amorphous In-Ga-Zn oxide (In:Ga:Zn = 1:1:2), In atom (bonded to 5 O and 1 H; to 5 O without the defect; 1.87 Å from the defect) at interstitial H (charge -1; as H on metal; nearest metals Ga at 1.7 Å, In at 1.9 Å, Zn at 2.8 Å, Zn at 2.9 Å and Zn at 3.2 Å) by LAK on r2SCAN geometries (remark: such values missed their lab check, which had only other elements; a learned potential made the glass; usually not the lowest form at this charge; the sign means little, as η is near 1) => ¹¹⁵In nuclear quadrupole coupling constant (C_Q) -244 MHz